DFT results

Within LAK on r2SCAN geometries, an O atom (bonded to 2 Ga and 1 Zn; 3.07 Å from the defect) at an O vacancy (charge 0; the missing O was bonded to 2 Ga and 1 Zn; nearest metals Ga at 1.6 Å, Ga at 1.7 Å, Zn at 2.6 Å, Ga at 3.0 Å and Ga at 3.3 Å) in amorphous ternary oxide containing gallium and zinc in a mole ratio of 5 to 1 (remark: such values missed their lab check; a learned potential made the glass) is found to have a quadrupole coupling C_Q of ¹⁷O of 5.94 MHz.
Within DFT (r2SCAN), an O atom (bonded to 1 In, 2 Ga and 1 Zn; 3.19 Å from the defect) at an O vacancy with one H 2.6 Å away (charge -1; as H on metal; the missing O was bonded to 1 In, 1 Ga and 1 Zn; the metals nearest to the vacant site are In at 1.5 Å, Ga at 1.6 Å, Ga at 2.6 Å, Ga at 3.5 Å and Ga at 3.6 Å) in InGaZnO₄ in the amorphous phase (remark: such values missed their lab check; a learned potential made the glass; the structure isn't a minimum in HSE06; metals trap two of the electrons, and in HSE06 such forms are almost never as stable as charge +1) is found to have a quadrupole coupling C_Q of ¹⁷O of -2.04 MHz and a field-gradient asymmetry η of 0.52.
An O atom (bonded to 2 In and 2 Ga at 2.06 to 2.23 Å) in amorphous ternary oxide containing indium and gallium in a mole ratio of 1 to 2 (non-defective cell, melt-quench realization 5) was studied in r2SCAN with semicore states (remark: such values missed their lab check; a learned potential made the glass), where its quadrupole coupling C_Q of ¹⁷O equals 2.44 MHz.
An O atom (bonded to 1 In and 3 Zn at 1.95 to 2.15 Å) in amorphous 2:1:3 indium-gallium-zinc oxide (non-defective cell, melt-quench realization 5) was studied in LAK on r2SCAN geometries (remark: such values missed their lab check; a learned potential made the glass; the sign means little, as η is near 1), where its quadrupole coupling C_Q of ¹⁷O equals -2.79 MHz.
An O atom (bonded to 1 In and 3 Zn at 1.91 to 2.38 Å) in amorphous ternary oxide containing indium and zinc in a mole ratio of 1 to 2 (non-defective cell, melt-quench realization 4) was studied in r2SCAN with semicore states (remark: such values missed their lab check; a learned potential made the glass; the sign means little, as η is near 1), where its quadrupole coupling C_Q of ¹⁷O equals 2.51 MHz.
An O atom (bonded to 3 Ga; 3.57 Å from the defect) at an O vacancy (charge 0; the missing O was bonded to 1 In, 1 Ga and 2 Zn; nearest metals Zn at 1.6 Å, Zn at 1.7 Å, In at 2.2 Å, Ga at 2.4 Å and Zn at 2.8 Å) in amorphous In-Ga-Zn oxide (In:Ga:Zn = 1:3:6) was studied in DFT (r2SCAN) (remark: such values missed their lab check; a learned potential made the glass), where its quadrupole coupling C_Q of ¹⁷O equals 4.48 MHz and its field-gradient asymmetry η equals 0.75.
An O atom (bonded to 1 In and 2 Ga; 3.05 Å from the defect) at an O vacancy (charge 0; the missing O was bonded to 3 Ga; nearest metals Ga at 1.5 Å, Ga at 1.6 Å, Ga at 2.1 Å, Ga at 3.3 Å and Ga at 3.4 Å) in amorphous ternary oxide containing indium and gallium in a mole ratio of 1 to 5 was studied in LAK on r2SCAN geometries (remark: such values missed their lab check; a learned potential made the glass; the sign means little, as η is near 1), where its quadrupole coupling C_Q of ¹⁷O equals 3.51 MHz.
An O atom (bonded to 1 In, 1 Ga and 2 Zn; 3.26 Å from the defect) at interstitial H (charge +1; as a hydroxyl; nearest metals Ga at 2.3 Å, In at 2.5 Å, Ga at 2.8 Å, In at 2.9 Å and Zn at 3.0 Å) in amorphous 5:1:3 indium-gallium-zinc oxide was studied in LAK on r2SCAN geometries (remark: such values missed their lab check; a learned potential made the glass; includes a lasting rearrangement of the glass), where its quadrupole coupling C_Q of ¹⁷O equals -2.45 MHz.
An O atom (bonded to 4 In; to 3 In without the defect; 3.31 Å from the defect) at interstitial H (charge -1; as a hydroxyl; nearest metals In at 2.3 Å, In at 2.6 Å, In at 2.7 Å, In at 2.9 Å and In at 3.0 Å) in In₂O₃ in the amorphous phase was studied in HSE06 on r2SCAN geometries (remark: such values missed their lab check; a learned potential made the glass; metals trap two of the electrons, and in HSE06 such forms are almost never as stable as charge +1; includes a lasting rearrangement of the glass; the sign means little, as η is near 1), where its quadrupole coupling C_Q of ¹⁷O equals 3.01 MHz.
An O atom (bonded to 1 In, 1 Ga and 1 Zn; 3.96 Å from the defect) at interstitial H (charge +1; as a hydroxyl; nearest metals Zn at 2.4 Å, Zn at 2.5 Å, Zn at 2.5 Å, In at 2.6 Å and In at 3.0 Å) in amorphous 2:1:2 indium-gallium-zinc oxide was studied in HSE06 on r2SCAN geometries (remark: such values missed their lab check; a learned potential made the glass; includes a lasting rearrangement of the glass), where its quadrupole coupling C_Q of ¹⁷O equals 5.15 MHz.
Within DFT (r2SCAN), an O atom (bonded to 2 In and 2 Ga; 3.63 Å from the defect) at an O vacancy (charge +2; the missing O was bonded to 2 In, 1 Ga and 1 Zn; nearest metals In at 2.3 Å, In at 2.5 Å, Ga at 2.5 Å, Zn at 2.5 Å and In at 3.3 Å) in amorphous 1:2:1 indium-gallium-zinc oxide (remark: such values missed their lab check; a learned potential made the glass) is found to have a quadrupole coupling C_Q of ¹⁷O of 2.18 MHz and a field-gradient asymmetry η of 0.82.
An O atom (bonded to 1 In and 2 Ga; 1.90 Å from the defect) at an O vacancy holding two H (charge +2; as one H on metal and a hydroxyl; the missing O was bonded to 2 In and 2 Ga; nearest metals Ga at 1.7 Å, In at 2.3 Å, In at 2.4 Å, Ga at 2.6 Å and In at 3.5 Å) in amorphous In-Ga-Zn oxide (In:Ga:Zn = 3:2:1) was studied in DFT (r2SCAN) (remark: such values missed their lab check; a learned potential made the glass), where its quadrupole coupling C_Q of ¹⁷O equals 4.50 MHz and its field-gradient asymmetry η equals 0.27.